Calculated properties

formula	symmetry	case	method	remark	overall reaction energy per atom removed [eV]
SnF4 bulk phase	I4/mmm	etch reaction SnF4(s) + 2 HCOOH(g) → SnF2(HCOO)2(g) + 2 HF(g)	r2SCAN+rVV10	-	1.55
amorphous HfF4	-	reaction Hf* + 4 F* + 4 C2H6(g) → Hf vacancy + Hf(C2H5)4(g) + 4 HF(g) at a top Hf atom (originally bonded to 6 F), periodic surface cell, 1.39 nm² in area	RPBE//r2SCAN+rVV10	r2SCAN+rVV10 missed its lab check on which materials etch; one site of one small amorphous model	10.85
(111) BaF2	-	reaction Ba* + 2 F* + H(Me2amd)(g) → Ba vacancy + BaF(Me2amd)(g) + HF(g) (Me2amd = N,N'-dimethylacetamidinate) at a top Ba atom (originally bonded to 7 F), periodic surface cell, 1.48 nm² in area	RPBE//r2SCAN+rVV10	r2SCAN+rVV10 missed its lab check on which materials etch	5.05
pristine rutile GeO2(110)	-	reaction Ge* + 4 Hacac(g) → Ge vacancy holding 4 H + Ge(acac)4(g) at a top Ge atom (originally bonded to 5 O), periodic surface cell, 1.43 nm² in area	HSE06-D3(BJ)//r2SCAN+rVV10	r2SCAN+rVV10 missed its lab check on which materials etch; sensitive to the slab's thickness	-0.68